Computed values

| formula | space group | method | threshold energy for direct absorption of 1 per micrometer [eV] | calculated absorption onset energy minus bandgap [eV] | threshold energy for direct absorption of 10 per micrometer [eV] | coefficient of direct absorption for 589 nm light [per μm] | ideal solar cell efficiency η (thickness L = 0.5 μm, direct absorption) [%] |
|---|---|---|---|---|---|---|---|
| C10H10MnN8O6 | P-1, triclinic | r²SCAN+rVV10 shifted to the HSE06 gap | 5.47 | 1.21 | 5.61 | 0.00 | 0.0 |